We ran rev-vdW-DF2 on the reaction Ir(CH3NC(CH2)NCH3)* → Ir* + CH3NC(CH2)NCH3* on Si-terminated IrSi(011) (axes b < a < c) and found that its Ir–N distance in the transition state, breaking bond is 3.10 Å, its rigid-slab imaginary frequency at the first-order saddle point, given as a positive number is 47 cm-1, its Bader charge on the adsorbate in the transition state (net) is -2.04 e and its zero-point energy correction to the forward activation energy is -0.03 eV.